Simulation summary

baddeleyite (zirconium dioxide), (La_Zr + Ge_Zr) complex, charge 0, spin 1/2, about C1 symmetry, nucleus: Zr with 7 O at 2.06 to 2.21 Å, 2.18 Å from the atom with the most spin | HSE06 hybrid DFT (remark: a lower, rearranged state exists; the isotropic part is numerically unsure by about 3 MHz; the isotropic part lacks core polarization) | isotropic ⁹¹Zr hyperfine coupling a: 6.37 MHz